Computed values

When antimony at the sulfur position in SO₃ [P2₁/c, no. 14] (25% Sb substitution) is calculated with r²SCAN+D3(BJ) (remark: doubtful), the cell length a is 5.901 angstrom and the c-axis lattice parameter is 9.100 angstrom.
When strontium at the zirconium position (6-fold site) in AlZr₃C₂ MAX phase (1 of 18 replaced) is calculated with r2SCAN, the cell length a is 3.362 angstrom, the c-axis lattice parameter is 20.12 angstrom, the doped-site bond distance d_avg, averaged over the 6 nearest neighbours is 2.573 angstrom and the change in average atomic volume is 2.538 %.
When the barium magnesium arsenide Ba₃Mg₂As₄ [C2/m, no. 12] is calculated with r2SCAN, the cell length a is 17.20 angstrom, the b lattice parameter is 4.578 angstrom, the c-axis lattice parameter is 7.341 angstrom, the mass density is 4.722 g/cm3, the average distance from each atom to its closest neighbor is 2.860 angstrom and the lattice parameter β (conventional cell) is 112.3 °.
We ran HSE06 on antimony at the silicon position in ZnSiO₃ ilmenite (1 of 8 replaced) and found that its cell length a is 4.840 angstrom, its c-axis lattice parameter is 13.86 angstrom, its doped-site bond distance d_avg, averaged over the 6 nearest neighbours is 2.073 angstrom and its change in average atomic volume is 4.460 %.